Calculated properties

We ran rev-vdW-DF2//r2SCAN+rVV10 on the reaction H2(g) + Cl* → H* + HCl(g) (exchange with a surface group; the two bonds swap partners) at a surface Si atom on biaxially strained Cl-covered Si(001)-(2×1), ε = +1.5% (lateral cell area of 2.44 nm²) (remark: not checked against measurements) and found that its adsorption energy before reaction (negative if bound) is -0.04 eV, its reaction energy (from the separated reactants to the separated products) is 0.78 eV, its reaction energy (from the separated reactants to the adsorbed products, before desorption) is 0.65 eV and its desorption energy of the gaseous product is 0.13 eV.
We ran ωB97M-V//r2SCAN+rVV10 on the reaction O-H* + Sn(tBu)(NMe2)3 → O-Sn(tBu)(NMe2)2* + HNMe2 (first ligand exchange) on hydroxylated α-cristobalite SiO₂(101) with 4.9 single silanols per nm² (lateral cell area of 1.63 nm²) (remark: not checked against measurements) and found that its adsorption energy before reaction (negative if bound) is -1.29 eV, its reaction energy (from the separated reactants to the separated products) is -1.47 eV, its reaction energy (from the separated reactants to the separated products, at the best site found) is -1.63 eV, its reaction energy (from the separated reactants to the adsorbed products, before desorption) is -1.90 eV and its desorption energy of the gaseous product is 0.43 eV.